{"formula": "Mg3ZnS4", "sg": "P-43m", "xc": "WC", "excess enthalpy over a mechanical mixture of F-43m ZnS and F-43m MgS [meV/atom]": 11.68}